Q: What does PBEsol give for the (11-20) surface of InAlPAs (R3m) (8.1 Å film)?
A: The mean distance to the nearest neighbour is 2.428 Å, the distance between the film's outermost nuclei is 7.095 Å and the shortest distance between two atoms is 2.349 Å.

Q: What does PBEsol give for a (100) film of Ga2O3 (about 12 Å thick, with Al for the outermost Ga)?
A: The mean distance to the nearest neighbour is 1.856 Å, the height between the outermost atoms is 9.873 Å and the distance from a replaced site to the nearest atom of the rest of the film is 1.810 Å.

Task: estimate the r²SCAN result for the (11-20) surface of ordered Hg<sub>0.5</sub>Zn<sub>0.5</sub>S (#160) (7.9 Å thick).
Answer: mean distance to the nearest neighbour 2.341 Å, distance between the film's outermost nuclei 6.724 Å and shortest distance between two atoms 2.270 Å

Task: estimate the r²SCAN result for the (110) surface of LiInO<sub>2</sub> (#141) (6.1 Å thick).
Answer: mean distance to the nearest neighbour 1.938 Å, distance between the film's outermost nuclei 4.562 Å and shortest distance between two atoms 1.872 Å